First-principles data

Crystal & Symmetry & System & Method & Remark & Result \\
\hline
Ga-Zn-O in the amorphous phase (Ga:Zn at. ratio 1:1) & - & O atom (bonded to 1 Ga and 3 Zn; 3.77 Å from the defect) at interstitial H (charge -1; as a hydroxyl; nearest metals Ga at 2.4 Å, Zn at 2.5 Å, Zn at 2.5 Å, Ga at 2.8 Å and Ga at 3.0 Å) & LAK on r²SCAN geometries & such values missed their lab check; a learned potential made the glass; metals trap two of the electrons & oxygen-17 quadrupolar coupling C_Q -1.64 MHz \\
amine-functionalized monoclinic HfO2(001) bearing 3.8 bridging NH2 and 3.8 bridging OH groups per square nanometer & - & F atom (in F5Mo; bonded to Mo; F-Mo 1.88 Å; one of 4 alike) of reacted MoF6 (split into F5Mo (on O) and F (on Hf)), coverage 0.95 × 10¹⁴ cm⁻² & r²SCAN ΔSCF on r²SCAN+rVV10 geometries & its lab check passed, but had no case like this; the surface is metastable, as it has a lower form; other products may be lower & F 1s binding energy (referenced to the vacuum level of the adsorbate-free surface, calibrated to one measured line) 689.40 eV \\
α-cristobalite SiO2(101) surface with 4.9 single silanol groups per nm² & - & band of the antisymmetric C-H stretch of CH3 bonded to C (4 modes per cell) at the reacting site after the step O-H* + SiMe3(NEt2) → O-SiMe2(NEt2)* + CH4, supercell cross-section 1.6 nm² & PBEsol & such values missed their lab check in r2SCAN+rVV10; the product may have lower forms & intensity-weighted average harmonic wavenumber 3033 cm⁻¹ \\
bulk diffusion of Cu in fcc Ir & - & - & RPBE & the same calculation in r2SCAN missed its lab check & energy barrier for migration of the pair formed by Cu on an Ir site and an Ir vacancy 2.24 eV \\
wurtzite GaN & P63mc & Mn on Ga's site next to O on N's site, charge 0, spin 5/2, about Cs symmetry, nucleus: Ga with 4 N at 1.91 to 1.96 Å, 3.16 Å from the atom with the most spin, mean of 2 alike & r²SCAN on HSE06 geometries & the isotropic part lacks core polarization; in a test radical the isotropic part was over 25% off the all-electron value & ⁶⁹Ga isotropic hyperfine coupling 8.86 MHz; Ga-69 dipolar hyperfine constant A_dip (A∥ = A_iso + 2A_dip) 0.61 MHz \\
β-SiC & - & Pt on the Si site, defect charge +1, spin magnetic moment 1 μB & r2SCAN & rough, as its electronic state depends on the k-points & d_Pt–C (3 nearest C) 2.03 Å; Pt–C distance (4th nearest C atom) 2.05 Å \\
Cl transport along the Σ11 (113)/[1-10] symmetric tilt grain boundary in face-centred cubic Rh & - & - & r2SCAN & this method missed its lab check & Ea along [1-10], with any defect formation energy included 2.17 eV; Ea along [33-2], with any defect formation energy included 2.72 eV; minimum activation energy over directions, referenced to bulk diffusion -0.56 eV; activation energy in the easiest direction minus the bulk value, plus the segregation energy -1.37 eV \\
(CH3)2NNH2* → CH3N(CH2)NH2* + H* on Ru(0001) precovered with 1.3 cod nm⁻² & - & 1.59 nm² cell, cod: 1,5-cyclooctadiene & optB88-vdW//rev-vdW-DF2 & the same calculation in rev-vdW-DF2 missed its lab check on clean surfaces' barriers; the clean surface's cell may differ in width & difference in gas-referenced transition-state energy between the covered and clean surfaces (covered − clean) 0.40 eV \\
BPSG (Si28B6P4O75 model, Si:B:P = 14:3:2) & - & reaction B-O + HBr → B-Br + H-O of one molecule with one B-O bond, reactant complex at one typical site, bond length 1.36 Å, attacked B bound to 3 O, leaving O bound to 1 B and 1 Si with a bond angle of 137° & r²SCAN+rVV10 & the glass is a bond-switching model & internuclear distance r between the attacked boron and the leaving oxygen 1.35 Å; B–Br distance (attacked atom to the molecule's Br) 3.65 Å; distance between the attacking molecule's bromine and the transferring hydrogen 1.45 Å; leaving O–transferred H separation 3.51 Å \\
V-doped 4H-SiC (P6₃mc, 3.0×10²¹ cm⁻³, 6.25% of Si sites substituted) & - & periodic array of neutral dopants, site beside 4 C (quasi-cubic), at the undoped r2SCAN lattice, no spin-orbit coupling & LAK on r²SCAN geometries & not checked against measurements & doping-induced shift of the lowest level of the split conduction band edge (minority spin) -0.167 eV; spectral weight of the lowest level of the split conduction band edge (minority spin) 19 %; doping-induced shift of the second-lowest level of the split conduction band edge (minority spin) -0.112 eV; spectral weight of the second-lowest-energy component of the split conduction band minimum in the minority-spin channel 51 %; shift on doping of the third-lowest level of the split conduction band edge (minority spin) 0.250 eV; minority-spin spectral weight of the third-lowest split conduction-band-edge level 12 % \\
orthorhombic Sb2Se3 & - & Ba on the Sb site, 4c Wyckoff site, 6 Se neighbors, mean distance 2.95 Å & r²SCAN+rVV10 & - & Bader charge on Ba for defect charge state q = +1 1.42 e; Bader charge on Ba for defect charge state q = -1 1.42 e \\
Ni2Si & Pnma, no. 62 & vacancy-mediated migration of vanadium, replacing nickel, paired with a nickel vacancy, b the shortest and c the longest axis & RPBE on r²SCAN geometries & not checked against measurements & impurity–vacancy binding energy (positive if attractive) 0.14 eV \\